Q: What does DFT-PBEsol give for Fe2Ni [P-3m1, no. 164] ((10-10) plane strained biaxially by +0.75%)?
A: The average volume per atom is 11.0 A^3/atom.